First-principles data

Compound & System & Method & Remark & Core-level O 1s binding energy (from the vacuum level of the adsorbate-free surface, calibrated to one measured line) [eV] & Core-level O 1s binding-energy shift (relative to the substrate's own line) [eV] \\
\hline
α-cristobalite SiO2(101) slab with single (Q3) silanols at a coverage of 4.9 nm⁻² & O atom (in F4HO2W; bonded to H and O; donating an H bond to O) of the adsorbed product of the step O-WF5* + H2O2 → O-WF4(OOH)* + HF (earlier: WF6 binds at O-H and loses F as HF), surface coverage 0.61 nm⁻² & PBEsol ΔSCF on r2SCAN+rVV10 geometries & its lab check passed, but had no case like this; the product may have lower forms; less sure, as electrons probably drifted into a level that the hole pulls down & 539.63 & 1.69 \\
hydroxylated monoclinic HfO2(-111), with 2.3 terminal OH, 2.3 bridging OH and 2.3 H2O per nm² & surface O atom (bonded to 3 Hf, and to Hf of the adsorbate; 1.5 Å below the adsorbate-free surface's top heavy atom) beside reacted Hf(NMe2)4 (split into C6H19HfN3 (with H from the slab, on Hf and O) and C2H7N (with H from the slab, with no bond to the surface)), coverage 0.76 per nm² & PBEsol ΔSCF on r2SCAN+rVV10 geometries & its lab check passed, but had no case like this; other products may be lower & 534.85 & -0.03 \\